{"compound": "tetragonal Zr2HfGeO8", "space_group": "I-4, #82", "method": "LDA", "ZrGeO4–ZrHfO4 mixing energy (I41/a endmembers as reference) [meV/atom]": -10.50}